AuCl3 (gold(III) chloride) [P21/c, No. 14], (001) biaxial strain, ε = +1%
functional: r2SCAN+D3(BJ)
strain-induced change in total energy: 0.103 meV per atom
avg. in-plane stress (+ = tension): 0.148 GPa

Co2OS [Pmmn, No. 59]
functional: DFT (PBEsol)
theoretical density: 6.810 g/cm³
average distance from each atom to its closest neighbor: 1.975 Å
unit cell dimension a: 2.986 Å
b lattice parameter: 3.901 Å
unit-cell parameter c: 6.948 Å
first-shell ⟨d⟩ at the Co site: 1.978 Å

GeSbTe3 [P21/m, No. 11], +2.25% [010]/[100] shear strain
functional: DFT (r2SCAN)
remark: doubtful
density of states within about 0.2 eV of the Fermi energy: 0.527 states/eV per atom

RbVOI4 [C2/m]
functional: r2SCAN+D3(BJ)
density of states within about 0.2 eV of the Fermi energy: 0.305 states/eV per atom
spin polarisation near the Fermi level: -33.90 %
maximum local spin moment: 1.322 μB

intermetallic NiAgCuAl [Pmmm, No. 47], (001) biaxial strain, ε = +2%
functional: PET-MAD-S 1.6 (machine-learned potential)
strain-induced change in total energy: 6.092 meV per atom
avg. in-plane stress (+ = tension): 3.636 GPa

intermetallic MnFe8Pd2Ni [Pmm2, No. 25]
functional: DFT (PBEsol)
remark: doubtful
unit cell dimension a: 3.560 Å
b lattice parameter: 3.625 Å
unit-cell parameter c: 10.79 Å
theoretical density: 9.220 g/cm³
average distance from each atom to its closest neighbor: 2.486 Å
minimum first-shell distance around Pd: 2.541 Å

intermetallic HfNbRuNi [P4mm, No. 99]
functional: TASK
average electron speed at the Fermi level: 3.294 10⁵ m/s

Ag2SiSe3 [P21/c, No. 14]
functional: MACE-MPA-0 (machine-learned potential)
softest optical mode frequency at q = 0 (negative if unstable): 20.88 cm⁻¹

C7H7Cl2CuN7 [P-1], at 3 GPa
functional: r2SCAN+D3(BJ)
calculated Eg: 0.95 eV

intermetallic MgIrSn2 [Cmcm, No. 63], +3% axial strain along [001] at fixed cross-section
functional: DFT (r2SCAN)
average distance from each atom to its closest neighbor: 2.769 Å
minimum first-shell distance around Ir: 2.752 Å
longest center-to-vertex distance in the Ir coordination polyhedron: 2.931 Å

B6As5Sb [Cm, No. 8]
functional: GFN1-xTB (tight binding)
mean atomic volume: 13.6 Å3/atom

intermetallic Pt3AlNi4 [Pmm2, No. 25]
functional: DFT (PBEsol)
theoretical density: 13.91 g/cm³
average distance from each atom to its closest neighbor: 2.513 Å
unit cell dimension a: 2.679 Å
b lattice parameter: 3.509 Å
unit-cell parameter c: 10.76 Å
mean bond length between the Al site and its 12 nearest neighbours: 2.637 Å